gallium(III) antimonide (GaSb) (biaxially strained by +1% in the (110) plane) was studied in PBEsol, where its S-wave velocity of the polycrystalline material equals 2.345 km/s and its Debye temperature from elastic wave velocities equals 252.2 K. In the lab, unstrained GaSb (F-43m) shows a transverse speed of sound of 2.52 km/s. In the lab, unstrained GaSb (zincblende, F-43m) shows a Debye temperature of 266 K (300 K).